Calculated properties

| Compound | Symmetry | System | Method | Result |
|---|---|---|---|---|
| BaMg2Si2 | I4/mmm | electrons as charge carriers | HSE06 with spin–orbit coupling | S (300 K, doping 1e+18 cm⁻³) 5 uV/K; S (300 K, doping 1e+19 cm⁻³) 5 uV/K; S (300 K, doping 1e+20 cm⁻³) 4 uV/K; S (300 K, doping 1e+21 cm⁻³) -16 uV/K |
| black P | Cmce | holes in the valence band | HSE06 with spin–orbit coupling | S (300 K, doping 1e+18 cm⁻³) 346 uV/K; S (300 K, doping 1e+19 cm⁻³) 163 uV/K; S (300 K, doping 1e+20 cm⁻³) 46 uV/K |